* ZrTiAgIn (space group P4mm): HSE06 (remark: doubtful: it includes the strain energy of another functional's geometry) formation energy -0.07 eV per atom
* HfPdSi (space group Pnma): PET-OMAD-S (machine-learned potential) formation energy -1.02 eV per atom
* Ba2SrNa (space group Cmmm): HSE06 (remark: doubtful: it includes the strain energy of another functional's geometry) formation energy 0.00 eV per atom
* CuAsS2 (space group Pnma): PET-MAD-S 1.6 (machine-learned potential) formation energy -0.25 eV per atom
* FeAu3 (space group Pmmn): AM05 (remark: doubtful: it includes the strain energy of another functional's geometry) formation energy 0.12 eV per atom
* HfMoS3Te (space group P3m1): HSE06+D3(BJ) formation energy -0.99 eV per atom
* ScNi5 (space group Cmmm): SCAN (remark: doubtful: it includes the strain energy of another functional's geometry) formation energy -0.22 eV per atom
* Ag2CdI4 (space group P-42m): r2SCAN formation energy -0.63 eV per atom